hydroxyl-covered wurtzite-type ZnO(0001) bearing 5.6 bridge-bonded OH groups per square nanometer, surface Zn atom (bonded to 4 O; 1.2 Å below the adsorbate-free surface's top heavy atom; one of 2 alike) beside intact adsorbed ClF3, surface concentration Γ = 0.92 nm⁻²
functional: r²SCAN+rVV10
remark: the slab has an unscreened polarization field; partly dissociated, with a bond stretched by over 18%; at best metastable, as a reacted form is lower; a bond of the surface opens
shortest bond length Zn-O: 1.97 Å
longest bond length Zn-O: 2.13 Å